{"formula": "TiMoN2", "sg": "R-3m, #166", "xc": "PBE", "volume [Å³ per atom]": 10}